Computed values

- BiPbTe3 (No. 11): LDA density of states within about 0.2 eV of the Fermi energy 0.450 states/eV per atom